Computed values

Calculations on AlSbO4 in I41md with an independent-particle absorption spectrum (r2SCAN, shifted to G0W0's gap) yield a computed energy of the absorption threshold above the fundamental gap of 0.73 eV, an optical birefringence at 589 nm of 0.081 and a real refractive index (589 nm) of 1.83.
Calculations on the (11-20) facet of MgMo<sub>3</sub>Te<sub>4</sub>I<sub>4</sub> in R3m with r2SCAN+rVV10 yield a γ<sub>surf</sub> of 0.51 J m-2.